rev-vdW-DF2 predicts that SiBrCl3* on TiSi2(131) (C54 phase, Si/Ti termination, cell with a < b < c) has a d(Cl_ads–Ti_surf), shortest of 2.63 Å, a d(Br_ads–Ti_surf), shortest of 2.77 Å, a maximum Cl-Si bond length within the adsorbate of 2.12 Å and an intra-adsorbate Si–Br bond length of 2.30 Å.